Computed values

- TaCo4Pd in F-43m, #216: r2SCAN mean Bader effective charge QB of Ta 1.32 e, mean Bader effective charge QB of Co -0.18 e, mean Bader effective charge QB of Pd -0.62 e